{"formula": "beta-Si3N4", "sg": "P63/m", "case": "Re on Si's site, net spin 1 μB at charge 0 and 0 μB at charge -1", "xc": "DD-r2SCAN", "(0/-) acceptor level above the valence band [eV]": 4.06, "(0/-) acceptor level below the conduction band [eV]": 2.89}
{"formula": "bare a-InGaZnO4 surface", "case": "surface Ga atom (bonded to 3 O, and to N of the adsorbate; 1.8 Å below the adsorbate-free surface's top heavy atom; one of 2 alike) beside the adsorbed product of the step Ta(NMe2)5 → Ta(NMe2)4* + NMe2*, adsorbed at a surface density of 0.86 × 10¹⁴ per cm²", "xc": "PBEsol ΔSCF on r2SCAN+rVV10 geometries", "remark": "its lab check passed, but had no case like this; one small patch, and a learned potential made the glass; the product may have lower forms", "XPS chemical shift of Ga 2p3/2 from the substrate component [eV]": -0.19}
{"formula": "gaseous Zn(NCO)2", "case": "name: bis(isocyanato)zinc", "xc": "ωB97X-D3(BJ)", "Hirshfeld charge of the zinc atom [e]": 0.74, "Hirshfeld charge on each isocyanato ligand [e]": -0.37}
{"formula": "bare W(110)", "case": "reaction Hf(MeCp)2Me(OMe) → C14H19HfO* + H* (by C-H scission; Hf(MeCp)2Me(OMe) = methoxo(methyl)bis(methylcyclopentadienyl)hafnium) at a full inhibitor layer of 3-hexyne (bound by hexyne → C6H9* + ½ H2; 3.4 per nm²), less one molecule per cell,, 1.48 nm² cell", "xc": "optB88-vdW//r2SCAN+rVV10", "remark": "not checked against measurements", "energy of the adsorbed products relative to the separated reactants [eV]": -0.79}
{"formula": "S in place of Ni at the Σ = 7 (321) symmetric tilt grain boundary (tilt axis [-111]) in CsCl-type NiAl", "case": "solute replacing Ni at 0.1 Å from the GB plane, coverage of 1 atom per 0.92 nm²", "xc": "r2SCAN meta-GGA", "remark": "not checked against measurements", "energy of the segregated solute minus that of the solute on a substitutional site in bulk NiAl [eV]": -1.26}
{"formula": "gaseous CoOF", "case": "name: fluorooxocobalt", "xc": "B2GP-PLYP-D3(BJ)//ωB97X-D3(BJ)", "remark": "not checked against measurements", "vertical EA [eV]": 2.40, "adiabatic electron affinity [eV]": 2.41, "negative-ion vertical detachment energy [eV]": 2.48}
{"formula": "lanthanum and silicon co-doped monoclinic ZrO2 (P21/c) on 6.25% and 3.12% of cation sites respectively, with 1.56% of O sites vacant for charge compensation", "case": "cell and ions relaxed to zero stress, single Zr29La2SiO63 SQS cell", "xc": "DFT-LDA", "average low-frequency dielectric constant at constant strain": 20.3, "ε_min^S (static, smallest principal value)": 17.1, "intermediate principal static κ at fixed strain": 20.6, "largest principal static dielectric constant at fixed strain": 23.2}
{"formula": "c-Si", "case": "substitutional S atom paired with Cl at an interstitial site, μ_tot(q = +1) = 0 μB, μ_tot(q = 0) = 1 μB", "xc": "HSE06 hybrid DFT", "remark": "it has rearranged away from the named sites; one vibration describes it poorly; from an extrapolated curve; such barriers missed their lab check, and real ones can be far lower", "classical electron-capture energy barrier from the crossing of the configuration-coordinate curves, initial charge +1 [eV]": 0.02, "Marcus activation energy for electron capture by the defect in charge state +1 [eV]": 0.03, "non-radiative hole-capture barrier by Marcus theory, starting from charge state 0 [eV]": 0.29}
{"formula": "diamond-cubic Ge", "sg": "Fd-3m", "case": "vacancy of Ge next to interstitial F, net spin 1 μB at charge 0 and 2 μB at charge -1", "xc": "r2SCAN meta-GGA", "remark": "the spin is unsure; depends on the cell's size; such barriers missed their lab check, and real ones can be far lower", "Marcus activation energy for electron capture by the defect in charge state 0 [eV]": 0.31}
{"formula": "amorphous In-Ga-Zn-O (In:Ga:Zn = 1:1:2)", "case": "O atom (bonded to 1 In, 1 Ga and 2 Zn; 3.55 Å from the defect) at interstitial H (charge -1; as a hydroxyl; nearest metals Zn at 2.3 Å, Zn at 2.5 Å, Zn at 2.6 Å, In at 2.9 Å and Zn at 2.9 Å)", "xc": "LAK on r2SCAN geometries", "remark": "such values missed their lab check; a learned potential made the glass; it may ionize in a larger cell; metals trap two of the electrons, and in HSE06 such forms are almost never as stable as charge +1; includes a lasting rearrangement of the glass; the sign means little, as η is near 1", "oxygen-17 quadrupolar coupling C_Q [MHz]": -2.12}
{"formula": "gas-phase dissociative electron attachment e⁻ + SiF3(NEtMe) → SiF3 + NEtMe⁻", "xc": "PBE0-D3(BJ)//ωB97X-D3(BJ)", "remark": "not checked against measurements", "thermodynamic energy threshold E_thr at 0 K [eV]": 3.80}
{"formula": "unsupported AlN(100) film (NaCl structure, Fm-3m, 8 cation layers)", "case": "without adsorbed species", "xc": "r2SCAN on r2SCAN+rVV10 geometries", "remark": "not checked against measurements", "specific surface energy (mean of both faces) [J/m2]": 1.5, "E − E_bulk(wurtzite, P63mc) [meV per cation]": 526.1, "energy of the crystal that it was cut from relative to the bulk wurtzite (P63mc) phase [meV per cation]": 331.0, "absolute difference in E_vac between the top and bottom surfaces [eV]": 0.00}